First-principles data

[PBEsol] fully H-covered Si(111) surface (one terminal H per first-layer Si), band of the symmetric Si-C stretch of CH3 bonded to Si (mixed with the bend of SiH bonded to three Si; one mode per cell) at the reacting site after the step Si-H* + SiMe3(NMe2) → Si-SiMe3* + HNMe2, 1.2 nm² cell (remark: the product may have lower forms): mean length of the stretching bonds = 1.877 Å